DFT results

MACE-MPA-0 (machine-learned potential) run on HfZrO4 (HZO) (space group No. 59), P = 8 GPa finished: volume = 11 Å³/atom
PBE+D3(BJ) run on CdI2-type hafnium disulfide finished: volume = 22 Å³/atom